First-principles data

| compound | symmetry | case | functional | remark | result |
|---|---|---|---|---|---|
| α-cristobalite SiO2(101) surface with 4.9 single silanol groups per nm² | - | band of the Hf-Cl stretch of Cl bonded to Hf (one mode per cell) at the reacting site after the step O-HfCl3* + H2O → O-HfCl2(OH)* + HCl (earlier: HfCl4 binds at O-H and loses Cl as HCl), cell covering 1.6 square nanometres | r2SCAN+rVV10 | such values missed their lab check in r2SCAN+rVV10; the product may have lower forms; less sure, as it couples to atoms that were held | harmonic normal-mode frequency 374 cm⁻¹; vibrational wavenumber in the harmonic approximation with hydrogen exchanged for deuterium 374 cm⁻¹ |
| monoclinic HfO2 | - | C_O–Ca_Hf pair, charge +2, at a 3-fold site of O, C1 symmetry, local vibrational mode: the 2nd highest of 2, mainly a stretch of O-C | HSE06 at r2SCAN's lattice | its lab check passed, but had no case like this | mode frequency (harmonic) 1205 cm⁻¹ |
| AlN(10-10) surface with each top-layer Al capped by one NH2 and each top-layer N by one H | - | band of the N-H stretch of hydrogen-bonded NH bonded to three Al (one mode per cell) at the reacting site after the step N-H* + SiMe3(NMe2) → N-SiMe3* + HNMe2, cell covering 0.9 square nanometres | r2SCAN+rVV10 | the product may have lower forms | harmonic normal-mode frequency 3225 cm⁻¹; vibrational wavenumber in the harmonic approximation with hydrogen exchanged for deuterium 2355 cm⁻¹ |
| clean α-Al2O3(0001) surface | - | band of the rock of CH3 bonded to Si (mixed with the antisymmetric Si-C stretch of CH3 bonded to Si; the 2nd highest in wavenumber of 3 such; 2 modes per cell) at the reacting site after the step SiMe3(NMe2) → SiMe3* + NMe2*, cell covering 1.4 square nanometres | rev-vdW-DF2 | such values missed their lab check in r2SCAN+rVV10; the product may have lower forms | mean harmonic wavenumber weighted by IR intensity 766 cm⁻¹ |
| otherwise H-saturated Si(110) surface | - | band of the Si-H stretch of SiH bonded to three Si (2 modes per cell) at the reacting site after the step Si2H6(g) → SiH3* + SiH3* (at two bonded surface atoms (bare Ge and bare Ge)), cell covering 1.3 square nanometres | rev-vdW-DF2 | the product may have lower forms | mean harmonic wavenumber weighted by IR intensity 2088 cm⁻¹ |
| InP(100)-(2×2), ending in P dimers with one H each | - | band of the bend of PH bonded to two In and P (the higher in wavenumber of 2 such; 4 modes per cell), cell covering 1.4 square nanometres | PBEsol | - | mean harmonic wavenumber weighted by IR intensity 714 cm⁻¹ |
| H/Si0.5Ge0.5(100)-(2×1) with two H per dimer (one on each atom) | - | band of the bend of SiH bonded to two Ge and Si (mixed with the bend of SiH bonded to three Ge; 5 modes per cell), cell covering 1.2 square nanometres | r2SCAN+rVV10 | one random arrangement of the alloy | mean harmonic wavenumber weighted by IR intensity 617 cm⁻¹; vibrational wavenumber in the harmonic approximation with hydrogen exchanged for deuterium 458 cm⁻¹ |
| bixbyite In2O3 | Ia-3 | C_O–H_i pair, charge +1, C1 symmetry, local vibrational mode: the 2nd highest of 6, a bend or wag of H across its bond to C | PBEsol at r2SCAN's lattice | - | mode frequency (harmonic) 1189 cm⁻¹ |
| beta-Si3N4 | P63/m | C_Si–O_i pair, charge -2, C1 symmetry, local vibrational mode: the highest of 2 found about its light atoms, shared by the defect's O and C | HSE06 at r2SCAN's lattice | further local modes may be missing | mode frequency (harmonic) 1704 cm⁻¹ |
| 4H-SiC | - | Ge_Si–H_i pair, 4H polytype, charge +1, Cs symmetry, local vibrational mode: the 2nd highest of 2, a bend or wag of H across its bond to C | PBEsol at r2SCAN's lattice | - | mode frequency (harmonic) 906 cm⁻¹ |